Simulation summary

compound; space group; system; method; remark; result
perovskite-type YRh3B; Pm-3m, #221; on the lattice of LaRh3B; GGA-PBEsol; -; "⟨dNN⟩ 2.287 Å; mean distance between the yttrium site and the 12 closest atoms 2.987 Å"
Li2RhAl; F-43m, #216; on the lattice of Li2RhGa; GGA-PBEsol; -; "⟨dNN⟩ 2.561 Å; mean distance between the aluminum site and the 8 closest atoms 2.561 Å"
ordered In0.5Al0.5N; R-3m, #166; +2.25% shear strain between [1-100] and [0001]; GGA-PBEsol; -; "⟨dNN⟩ 2.119 Å; min. N–1NN distance 2.075 Å; longest N–X distance (X = first-shell neighbor) 2.299 Å"
tantalum; Im-3m, #229; +1% biaxial strain in the (001) plane, other dimensions held; GGA-PBEsol; -; "⟨dNN⟩ 2.861 Å; min. Ta–1NN distance 2.861 Å; longest Ta–X distance (X = first-shell neighbor) 2.861 Å"
beryllium telluride; F-43m, #216; +2.25% biaxial strain in the (001) plane, other dimensions held; GGA-PBEsol; -; "⟨dNN⟩ 2.467 Å; min. Te–1NN distance 2.467 Å; longest Te–X distance (X = first-shell neighbor) 2.467 Å"
hawleyite (cadmium sulphide); -; +3.6% uniaxial strain along [111], other dimensions held; GGA-PBEsol; -; "⟨dNN⟩ 2.553 Å; min. S–1NN distance 2.553 Å; longest S–X distance (X = first-shell neighbor) 2.569 Å"
LiF; Fm-3m; +1% biaxial strain in the (111) plane, other dimensions held; GGA-PBEsol; -; "⟨dNN⟩ 2.015 Å; min. F–1NN distance 2.015 Å; longest F–X distance (X = first-shell neighbor) 2.015 Å"
rubidium antimonide; Fm-3m, #225; on the lattice of K3Sb; GGA-PBEsol; doubtful; "⟨dNN⟩ 3.636 Å; mean distance between the rubidium site and the 8 closest atoms 3.636 Å"
sodium; C2/m, #12; -; GGA-PBEsol; doubtful; "⟨dNN⟩ 3.647 Å; lattice parameter a 6.280 Å; lattice parameter b 3.710 Å; cell parameter along the c axis 9.339 Å; minimum distance from Na to any other atom 3.647 Å"
TiGa2; I4/mmm, #139; on the lattice of TiAl2; r²SCAN; -; "⟨dNN⟩ 2.762 Å; mean distance between the gallium site and the 12 closest atoms 2.843 Å"
TiGa3; P4/mmm; on the lattice of TiAl3; r²SCAN; -; "⟨dNN⟩ 2.764 Å; mean distance between the gallium site and the 12 closest atoms 2.865 Å"
CrB-type nickel monoboride; -; +3% biaxial strain in the (001) plane, other dimensions held; GGA-PBEsol; -; "⟨dNN⟩ 1.976 Å; min. Ni–1NN distance 2.155 Å; longest Ni–X distance (X = first-shell neighbor) 2.191 Å"